DFT results

beta-Si3N4 in P63/m, Fe on Si's site, charge -2, spin 2, about Cs symmetry, nucleus: N with 2 Si at 1.66 Å and 1 Fe at 1.97 Å, 1.97 Å from the atom with the most spin
functional: r²SCAN on HSE06 geometries
remark: the sign means little, as η is near 1
¹⁴N NQCC: -1.41 MHz

cubic BN in F-43m, #216, vacant nitrogen site, charge 0, spin 1/2, about D2d symmetry, nucleus: N with 4 B at 1.53 to 1.56 Å, 1.53 Å from the atom with the most spin, mean of 8 alike
functional: r²SCAN on HSE06 geometries
¹⁴N NQCC: 0.22 MHz
N↑ − N↓ in the atom's Voronoi cell: 0.015 electrons

GaN, interstitial titanium atom, charge +2, spin 1, about C3v symmetry, nucleus: N with 4 Ga at 1.98 to 2.02 Å and 1 Ti at 2.34 Å, 2.34 Å from the atom with the most spin, mean of 3 alike
functional: r²SCAN on HSE06 geometries
¹⁴N NQCC: 0.62 MHz
N↑ − N↓ in the atom's Voronoi cell: 0.048 electrons

AlN, interstitial hydrogen atom, charge 0, spin 1/2, about C3v symmetry, nucleus: N with 4 Al at 1.88 to 1.90 Å, 2.33 Å from the atom with the most spin, mean of 3 alike
functional: r²SCAN on HSE06 geometries
remark: this charge is never the stable one
¹⁴N NQCC: -0.03 MHz
N↑ − N↓ in the atom's Voronoi cell: 0.054 electrons

sinoite (Si2N2O), boron at the silicon position next to a vacant nitrogen site, charge -1, spin 1/2, about C1 symmetry, nucleus: N with 3 Si at 1.71 to 1.83 Å, 3.2 Å from the atom with the most spin
functional: r²SCAN on HSE06 geometries
remark: this charge is never the stable one
¹⁴N NQCC: -2.24 MHz
N↑ − N↓ in the atom's Voronoi cell: 0.043 electrons

β-Ga2O3 in C2/m, N on O's site next to a vacancy of Ga, charge +3, spin 1/2, on the Ga site with 4 O at a mean 1.84 Å and the O site with 3 Ga at a mean 1.91 Å, about Cs symmetry, nucleus: N with 3 O at 1.32 to 1.33 Å, part of the defect and with the most spin
functional: r²SCAN on HSE06 geometries
¹⁴N NQCC: -5.56 MHz
N↑ − N↓ in the atom's Voronoi cell: 0.467 electrons

rutile SnO2, nitrogen at the oxygen position next to an interstitial hydrogen atom, charge +1, spin 1/2, about Cs symmetry, nucleus: N with 3 Sn at 2.10 to 2.13 Å, part of the defect and with the most spin
functional: r²SCAN on HSE06 geometries
remark: a lower, rearranged state exists
¹⁴N NQCC: 4.03 MHz
N↑ − N↓ in the atom's Voronoi cell: 0.918 electrons

α-Al2O3 in R-3c, N on O's site next to a vacancy of O, charge 0, spin 1/2, about C1 symmetry, nucleus: N with 4 Al at 1.83 to 1.88 Å, part of the defect, 4.12 Å from the atom with the most spin
functional: r²SCAN on HSE06 geometries
¹⁴N NQCC: 1.33 MHz
N↑ − N↓ in the atom's Voronoi cell: 0.069 electrons

4H-SiC, nitrogen at the carbon position next to an interstitial fluorine atom, 4H polytype, charge +1, spin 1/2, on the quasi-cubic site of C, about Cs symmetry, nucleus: N with 3 Si at 1.79 to 1.91 Å and 1 F at 1.95 Å, part of the defect and with the most spin
functional: r²SCAN on HSE06 geometries
remark: this charge is never the stable one
¹⁴N NQCC: 2.39 MHz
N↑ − N↓ in the atom's Voronoi cell: 0.613 electrons

ZnO, copper at the zinc position next to nitrogen at the oxygen position, charge 0, spin 1, about C1 symmetry, nucleus: N with 1 Cu at 1.82 Å and 3 Zn at 1.96 to 2.06 Å, part of the defect, 1.82 Å from the atom with the most spin
functional: r²SCAN on HSE06 geometries
¹⁴N NQCC: 1.87 MHz
N↑ − N↓ in the atom's Voronoi cell: 0.669 electrons

bixbyite In2O3, interstitial nitrogen atom, charge +1, spin 1, about C1 symmetry, nucleus: N with 1 O at 1.25 Å and 3 In at 2.25 to 2.42 Å, part of the defect and with the most spin
functional: r²SCAN on HSE06 geometries
¹⁴N NQCC: 2.05 MHz
N↑ − N↓ in the atom's Voronoi cell: 1.101 electrons

α-quartz SiO2, nitrogen at the oxygen position next to an interstitial hydrogen atom, charge +1, spin 1/2, about C1 symmetry, nucleus: N with 1 H at 1.03 Å and 2 Si at 1.80 to 1.81 Å, part of the defect and with the most spin
functional: r²SCAN on HSE06 geometries
¹⁴N NQCC: 3.71 MHz
N↑ − N↓ in the atom's Voronoi cell: 0.785 electrons